Simulation summary

Compound & Space group & Method & Elastic constant C13 [GPa] & Elastic constant C33 [GPa] & Elastic constant C44 [GPa] \\
\hline
NiW & P4/mmm & DFT-LDA & 242.0 & 393.3 & 173.8 \\